{"compound": "gallium(II) oxide", "space_group": "Pbca", "system": "carriers: electrons", "method": "a model fitted to full electron-phonon transport (PBEsol, on bands fitted to HSE06's)", "optimized power factor S²σ for electron doping (directional mean, model calibrated on full matrix elements) [μW/(cm K²)]": 4.2}
{"compound": "HoLiS2", "space_group": "Fd-3m", "method": "a model fitted to full electron-phonon transport (PBEsol, on bands fitted to HSE06's)", "optimized power factor S²σ for electron doping (directional mean, model calibrated on full matrix elements) [μW/(cm K²)]": 4.3}
{"compound": "Sb2Zn", "space_group": "Pna2_1", "system": "carriers: electrons", "method": "a model fitted to full electron-phonon transport (PBEsol, on bands fitted to HSE06's, with spin-orbit coupling)", "remark": "not converged", "optimized power factor S²σ for electron doping (directional mean, model calibrated on full matrix elements) [μW/(cm K²)]": 33}
{"compound": "palladium(IV) oxide", "space_group": "P-3m1", "system": "carriers: electrons", "method": "a model fitted to full electron-phonon transport (PBEsol, on bands fitted to HSE06's)", "optimized power factor S²σ for electron doping (directional mean, model calibrated on full matrix elements) [μW/(cm K²)]": 47}
{"compound": "HoLiSe2", "space_group": "R-3m", "system": "carriers: electrons", "method": "a model fitted to full electron-phonon transport (PBEsol, on bands fitted to HSE06's)", "optimized power factor S²σ for electron doping (directional mean, model calibrated on full matrix elements) [μW/(cm K²)]": 11}
{"compound": "delafossite copper(I) gallium oxide", "system": "carriers: electrons", "method": "a model fitted to full electron-phonon transport (PBEsol, on bands fitted to HSE06's)", "optimized power factor S²σ for electron doping (directional mean, model calibrated on full matrix elements) [μW/(cm K²)]": 8.3}
{"compound": "hexagonal InGaO3", "space_group": "P63/mmc", "method": "a model fitted to full electron-phonon transport (PBEsol, on bands fitted to HSE06's)", "optimized power factor S²σ for electron doping (directional mean, model calibrated on full matrix elements) [μW/(cm K²)]": 4.4}
{"compound": "Te2TlTm", "space_group": "R-3m", "system": "carriers: electrons", "method": "a model fitted to full electron-phonon transport (PBEsol, on bands fitted to HSE06's)", "optimized power factor S²σ for electron doping (directional mean, model calibrated on full matrix elements) [μW/(cm K²)]": 22}